RbSbSr (P4/nmm); LAK; harmonic average of the effective mass of holes over crystal directions: 1.014 m₀
FePdSb₂Ti₂ (I4̄2d); BEEF-vdW; harmonic average of the effective mass of holes over crystal directions: 0.753 m₀
MgSn3O4 (I4mm); rev-vdW-DF2 (remark: doubtful: differences from other cells or methods may come from unequal k-meshes, smearings or other settings); harmonic average of the effective mass of holes over crystal directions: 0.991 m₀
Sb2OS2 (Cmc21); rVV10; harmonic average of the effective mass of holes over crystal directions: 0.419 m₀
BaSrCa4O6 (C2/m); DFT-r2SCAN; harmonic average of the effective mass of holes over crystal directions: 1.012 m₀; energy of mixing ΔE_mix (reference states: SrCa₂O₃ and BaCa₂O₃, both in space group P3̄m1): 7.902 meV per atom
CdHg₂STe₂ (Cmc2₁); TASK; harmonic average of the effective mass of holes over crystal directions: 0.155 m₀
Mg₅S₆Sr (C2/m); SCAN+rVV10; harmonic average of the effective mass of holes over crystal directions: 0.547 m₀
Br₄Cl₂Rb₅Tl (Cm); DFT-r2SCAN (remark: doubtful); harmonic average of the effective mass of holes over crystal directions: 7.213 m₀
AlAs₃In₃P (Pmm2); DFT-r2SCAN; harmonic average of the effective mass of holes over crystal directions: 0.134 m₀
Li2BaSiTe4 (I-42m); DFT-PBEsol; harmonic average of the effective mass of holes over crystal directions: 0.465 m₀; VRH shear modulus G: 14.22 GPa; VRH Young's modulus: 36.61 GPa; single-crystal elastic constant C11: 52.48 GPa; single-crystal elastic constant C12: 25.50 GPa
CsK5H4F2 (C2/m); r²SCAN+D3(BJ)-ATM+SOC (remark: doubtful); harmonic average of the effective mass of holes over crystal directions: 1.847 m₀
Li₂RaS₄Si (I4̄2m); DFT-r2SCAN; harmonic average of the effective mass of holes over crystal directions: 1.111 m₀
SiBiTe3 (P-31m); TASK; harmonic average of the effective mass of holes over crystal directions: 0.907 m₀
I₂Se₂Zr (C2/m); SCAN+rVV10; harmonic average of the effective mass of holes over crystal directions: 1.833 m₀
Ba₂O₄PbSr (Cmmm); TASK (remark: doubtful); harmonic average of the effective mass of holes over crystal directions: 0.968 m₀
CdS₃TeZn₃ (Imm2); DFT-PBEsol; harmonic average of the effective mass of holes over crystal directions: 0.253 m₀
BeSeTe₂Zn₂ (Cm); DFT-r2SCAN; harmonic average of the effective mass of holes over crystal directions: 0.293 m₀; VRH shear modulus G: 30.11 GPa; VRH Young's modulus: 76.74 GPa; energy of mixing ΔE_mix (reference states: BeZn₂Te₃ and BeZn₂Se₃, both in space group P3m1): 34.67 meV per atom; ν (Hill average): 0.275; isotropic aggregate V_P: 4.268 km s⁻¹
ordered In₀.₅Ga₀.₅S (C2/c); DFT-r2SCAN; harmonic average of the effective mass of holes over crystal directions: 0.624 m₀; VRH shear modulus G: 10.54 GPa; VRH Young's modulus: 27.29 GPa; ω_max(Γ) of the simulation cell: 385.6 cm⁻¹; ν (Hill average): 0.295; isotropic aggregate V_P: 2.949 km s⁻¹
Al₃As₅B₂ (Imm2); PBEsol+D3; harmonic average of the effective mass of holes over crystal directions: 0.212 m₀
AgInMgS₃ (Cm); DFT-r2SCAN (remark: doubtful); harmonic average of the effective mass of holes over crystal directions: 1.135 m₀
Hf₂S₈SnTi (C2/m); rVV10; harmonic average of the effective mass of holes over crystal directions: 0.653 m₀; VRH shear modulus G: 21.81 GPa; VRH Young's modulus: 54.89 GPa; ν (Hill average): 0.258
W2S3Te (P2/m), sheet, 3 layers; DFT (LDA); harmonic average of the effective mass of holes over crystal directions: 0.925 m₀
Cl₆MnSnTl₂ (R3̄); DFT-HSE06 (remark: not the ground state); harmonic average of the effective mass of holes over crystal directions: 0.513 m₀; largest atomic spin magnetic moment: 4.556 Bohr magnetons
Cd₂PbSSe₃Zn (Pm); DFT-PBEsol; harmonic average of the effective mass of holes over crystal directions: 1.038 m₀; ω_max(Γ) of the simulation cell: 266.7 cm⁻¹
Ag₂S₃Si (Cmc2₁); DFT-PBEsol; harmonic average of the effective mass of holes over crystal directions: 0.759 m₀; median of the optical transition energies: 5.107 eV
Ag₈GeS₁₂Si₃ (P1); DFT-PBEsol; harmonic average of the effective mass of holes over crystal directions: 1.690 m₀
CdLi₂S₄Si (I4̄); DFT (LDA) (remark: doubtful); harmonic average of the effective mass of holes over crystal directions: 1.357 m₀
ordered PbS₀.₆Se₀.₄ (I4/mmm); rev-vdW-DF2 (remark: doubtful: the gap is so narrow that the bands may be inverted); harmonic average of the effective mass of holes over crystal directions: 0.113 m₀
F₆LuY (Fm3̄m); DFT-PBEsol (remark: doubtful); harmonic average of the effective mass of holes over crystal directions: 4.298 m₀
Ag₂In₂SeTe₃ (C2); MS0 (remark: doubtful: the gap is so narrow that the bands may be inverted); harmonic average of the effective mass of holes over crystal directions: 0.084 m₀
S₄TeZr (C2/m); DFT (LDA); harmonic average of the effective mass of holes over crystal directions: 0.281 m₀
YAlO3 (Imma); DFT-r2SCAN (remark: doubtful); harmonic average of the effective mass of holes over crystal directions: 1.021 m₀